monoclinic Ru-Co compound Ru5Co (P2/m), at the lattice parameters of Fe5Co / r2SCAN (remark: doubtful: a control may not isolate what it is meant to, or may not be quite as described) / electronic DOS in a window of about ±0.2 eV centered on the Fermi energy 1.184 states/eV per atom
orthorhombic Mo3NP (Cmcm), at the lattice parameters of Cr3NP / r2SCAN / electronic DOS in a window of about ±0.2 eV centered on the Fermi energy 0.516 states/eV per atom
orthorhombic Co-Al-Cu compound Co3AlCu3 (Imm2) / PBEsol / electronic DOS in a window of about ±0.2 eV centered on the Fermi energy 0.843 states/eV per atom / spin polarisation in the vicinity of the Fermi level -54.84 % / highest spin moment of any atom 1.554 μ_B
tetragonal Ta-Co compound Ta8Co (I4/mmm), (001) biaxial strain, ε = -3% / HSE06 / electronic DOS in a window of about ±0.2 eV centered on the Fermi energy 0.634 states/eV per atom / E_strained − E_unstrained 31.83 meV per atom / average of the two in-plane principal stresses (tension taken as positive) -10.60 GPa
orthorhombic Ir-Cu-Al compound IrCuAl2 (Cmme) / HSE06 / electronic DOS in a window of about ±0.2 eV centered on the Fermi energy 0.049 states/eV per atom
rhombohedral silver iridium bromide Ag2IrBr6 (R-3) / HISS / electronic DOS in a window of about ±0.2 eV centered on the Fermi energy 0.826 states/eV per atom
Ta2MoSe4Te2 (P-6m2) / r2SCAN / electronic DOS in a window of about ±0.2 eV centered on the Fermi energy 0.648 states/eV per atom
D019 Mn3Ga (P63/mmc) / PBEsol / electronic DOS in a window of about ±0.2 eV centered on the Fermi energy 1.501 states/eV per atom / spin polarisation in the vicinity of the Fermi level 62.22 % / highest spin moment of any atom 1.023 μ_B [expt.: ordered moment = 2.4 μB (D0_19, for Mn)]
monoclinic Sr-Hg-In-Bi compound SrHg2InBi (C2/m), (010) biaxial strain, ε = +1% / BEEF-vdW (remark: doubtful) / electronic DOS in a window of about ±0.2 eV centered on the Fermi energy 0.263 states/eV per atom
rhombohedral Ba-Rh-Zn compound Ba2Rh2Zn (R-3m), (10-10) biaxial strain, ε = +0.8% / PBEsol / electronic DOS in a window of about ±0.2 eV centered on the Fermi energy 1.071 states/eV per atom / E_strained − E_unstrained 0.412 meV per atom / average of the two in-plane principal stresses (tension taken as positive) 0.396 GPa
HfTiMo2Si4 (Pmm2), at 6 GPa / WC / electronic DOS in a window of about ±0.2 eV centered on the Fermi energy 0.443 states/eV per atom
D022 Pt3V (I4/mmm) / AM05+SOC / electronic DOS in a window of about ±0.2 eV centered on the Fermi energy 0.970 states/eV per atom / highest spin moment of any atom 0.492 μ_B / maximum on-site orbital magnetic moment (absolute value) 0.048 μ_B [expt.: Pt3V (phase not stated): ordered moment = 1 μB (for V, 1.7 K, atomically ordered)]
rhombohedral Au2AsSe (R-3m), at the lattice parameters of Au2SbSe / r2SCAN+SOC / electronic DOS in a window of about ±0.2 eV centered on the Fermi energy 0.478 states/eV per atom / average Fermi velocity 7.435 10⁵ m/s
tetragonal hafnium titanium nitride HfTi3N2 (P4mm) / PBEsol / electronic DOS in a window of about ±0.2 eV centered on the Fermi energy 0.498 states/eV per atom
monoclinic Hf-Pd-Au compound Hf2Pd3Au4 (C2/m), +0.8% uniaxial strain parallel to [010] / r2SCAN / electronic DOS in a window of about ±0.2 eV centered on the Fermi energy 0.306 states/eV per atom / E_strained − E_unstrained 0.383 meV per atom / longitudinal stress in uniaxial tension (+) or compression (−) 0.822 GPa
TaCo (Pm-3m) / WC (remark: not the ground state) / electronic DOS in a window of about ±0.2 eV centered on the Fermi energy 0.935 states/eV per atom / average Fermi velocity 2.684 10⁵ m/s / spin polarisation in the vicinity of the Fermi level 2.24 % / highest spin moment of any atom 1.401 μ_B